First-principles data

Formula & Symmetry & Case & Method & Remark & Result \\
\hline
In₂GaAl₂Sb₅ & I4̄m2 & - & HSEsol & - & calculated Eg (direct) 0.914 eV \\
ZrRhAl₂ & P4/mmm & neutral Zr self-interstitial, periodic cell with 32 atoms & HISS+SOC & - & D(E) averaged from about 0.4 eV below to about 0.4 eV above EF 0.367 states/eV per atom \\
Fr₄Mg₂Se₃S & Cm & - & MS-PBEl & - & mean atomic volume 40 A^3/atom \\
MgPt₅Pd₂ (100) & I4/mmm & 3.9 Å slab & DFT (r2SCAN) & doubtful & D(E) averaged from about 0.2 eV below to about 0.2 eV above EF 1.168 states/eV per atom \\
Ni₃Te₂Se₄ (010) & C2/m & 3.7 Å slab & HSE03 & - & WF 5.0 eV \\
Hf₂ZnC & R3̄m & neutral C vacancy, 28-atom host supercell, chemical potentials taken from the elemental phases & DFT (LDA) & doubtful: it includes the strain energy of another functional's geometry & ΔEf 3.3 eV \\
LuBiO₄ & C2/c & N replacing O (3-fold site), 1 out of 16 & LAK & doubtful: the result may have an error that comes from the set-up or the analysis & calculated widest gap in the density of states around EF 0.878 eV \\
HfZr2MoC4 & R3m & - & DFT (r2SCAN) & - & heat of formation -0.8 eV/atom \\
Pd₃S & Cmcm & Cd replacing Pd (10-fold site), 1 out of 24 & TM & doubtful: it includes the strain energy of another functional's geometry & substitutional energy 0.3 eV \\
BaMgGa₃ (100) & I4̄m2 & 9.0 Å slab & HISS & - & WF 3.5 eV \\
CoIn (101̄0) & P6/mmm & 10.4 Å slab & DFT-PBEsol & - & net magnetization 0.5 Bohr magnetons per atom \\
LuAgTe2 & P-421m & (100) surface, 13.7 Å film & SCAN+rVV10 & doubtful: it includes the strain energy of another functional's geometry & γ_surf 0.6 J/m2 \\
CaMn₂Bi₂ (010) & P2₁/m & 8.1 Å slab & DFT (r2SCAN) & not the ground state & net magnetization 1.6 Bohr magnetons per atom \\
rhombohedral chromium trichloride & - & Pt replacing Cr, 1 out of 8 & vdW-DF-cx & - & net spin magnetic moment per cell 22 μB; maximum local spin moment 2.960 μB \\
TaRh₆Pt₅ & Cmmm & neutral Rh vacancy (next to 7 Pt, 4 Rh and 1 Ta), periodic cell with 36 atoms & DFT (r2SCAN) & - & D(E) averaged from about 0.4 eV below to about 0.4 eV above EF 1.096 states/eV per atom \\
Ti₂TaSb & P4₂/mmc & neutral Ti-on-Sb antisite, periodic cell with 32 atoms & DFT-PBEsol & - & D(E) averaged from about 0.4 eV below to about 0.4 eV above EF 1.250 states/eV per atom \\